Q: What does PET-OMAD-S (machine-learned potential) give for ordered Mg0.5Cd0.5Ag in Fm-3m, no. 225?
A: The bulk modulus B is 80 GPa.

Q: What does DFT-PBEsol give for B2AsSb in R3m (+1.5% uniaxial strain along [0001])?
A: The bulk modulus B is 113 GPa.

Q: What does DFT (r2SCAN) give for TaWMoP3 in P3m1, no. 156?
A: The bulk modulus B is 229 GPa.

Task: estimate the DFT-PBEsol result for ordered Cd0.5Mg0.5Se in P3m1, no. 156.
Answer: bulk modulus B 50 GPa